At the PET-OMat-S (machine-learned potential) level, Ni1 Pd3 [P4/nmm] shows a formation energy of 0.00 eV per atom.
According to rev-vdW-DF2, Hf2 S8 Sn1 Zr1 [C2/m] has a formation energy of -1.37 eV per atom.